| Compound | Functional | Energy relative to the P63mc structure [meV/atom] |
|---|---|---|
| 21R-SiC | Vashishta (force field) | -2.59 |